Calculated properties

Within PW91, Cd2ZnTe3 (space group I-4m2) (-1% biaxial strain in the (001) plane) is found to have an energy relative to the unstrained structure of 0.894 meV atom⁻¹ and an avg. in-plane stress (+ = tension) of -0.402 GPa. Ti2MoHfO8 (space group Cmmm, No. 65) was studied in BLYP (remark: doubtful: it includes the strain energy of another functional's geometry), where its formation enthalpy equals -2.98 eV per atom. Within GGA-PBE, TaFeCaPbO6 (space group F-43m, No. 216) (under 12 GPa pressure) (remark: doubtful) is found to have a net magnetic moment μ of 0.10 Bohr magnetons per atom. AlTiSm2O6 (space group P4/mmm, No. 123) was studied in GGA-PBE, where its lattice parameter a equals 3.861 angstrom, its c-axis lattice parameter equals 7.670 angstrom, its density equals 6.847 g/cc, its ⟨dNN⟩ equals 2.059 angstrom, its shortest O–neighbor distance in the first coordination shell equals 1.887 angstrom and its d_max from O to its first coordination shell equals 1.949 angstrom. A 2D slab of SnGeBi4Se8 was studied in PBEsol+D3(BJ), where its theoretical bandgap energy equals 0.00 eV. Within DFT-LDA, beta-GaTe is found to have a formation enthalpy of -0.31 eV per atom. Experiment gives GaTe (C2/m) a formation enthalpy of -78.8 kJ/mol (298 K, calorimetry). Within GGA-PBEsol, TaMnS4 (space group P-6m2, No. 187) (under 0.5 GPa pressure) is found to have a net magnetic moment μ of 0.19 Bohr magnetons per atom. Within DFT-LDA, ZnHgS2 (space group P3m1, No. 156) (-1.6% biaxial strain parallel to (0001)) is found to have a lattice strain perpendicular to the (0001) planes of 1.295 %. A 2D slab of PbF2 was studied in LDA (VWN), where its theoretical minimum direct energy gap equals 4.549 eV. Nb2TaP3 (space group P3m1, No. 156) was studied in PET-MAD-S 1.6 (machine-learned potential), where its formation enthalpy equals -0.22 eV per atom. Within GGA-PBEsol, Hf2MoCN2 (space group P3m1) (on the lattice of Ti2MoCN2) is found to have a density of states within about 0.2 eV of the Fermi energy of 0.303 states/eV per atom. Within HSE06@PBE, zincblende CdS is found to have a theoretical bandgap energy of 1.89 eV. As measured, it has a band gap of 2.4 eV (sphalerite).